hexagonal Zr2Fe3Al (No. 194) by PBEsol (remark: the magnetic order is undecided) -> max. atomic moment 1.50 Bohr magnetons, magnetisation μ_0M 0.00 T, magnitude of the spin polarisation of the Fermi-level density of states 0.00 %, E(lowest non-FM order) − E(FM) -1 meV per magnetic atom
V4SiAs4 (Pmmn) by r2SCAN+rVV10 -> volumetric mass density 6.68 g/cm3, signed distance to the hull of all other phases (positive above) 87 meV per atom, atomisation energy per atom 4.61 eV atom⁻¹, density of states at the Fermi level 0.31 per eV per atom
orthorhombic Ca4O3 (No. 47) by r2SCAN -> ΔE_f -2.7 eV atom⁻¹
monoclinic LaAgMgSe3 (No. 7) by r2SCAN -> ΔE_f -1.5 eV atom⁻¹
triclinic Zn7Be5Si6O24 (No. 1) by G₀W₀@r2SCAN -> theoretical difference between the direct and fundamental G0W0 band gaps without excitonic effects 0.00 eV
tetragonal Mn2VO6 (No. 136) by a test of r2SCAN+U's magnetic order (no splitting calculated) (remark: not an altermagnet) -> mean AM spin splitting at the HSE06 level 0.000 eV
orthorhombic Ti3CSb (No. 62) by r2SCAN+rVV10 -> volumetric mass density 6.13 g/cm3, atomisation energy per atom 5.85 eV atom⁻¹, density of states at the Fermi level 0.447 per eV per atom
Fe2PdSn (P3m1) by r2SCAN (remark: the magnetic order is undecided) -> magnetic moment per atom 1.4 μB per atom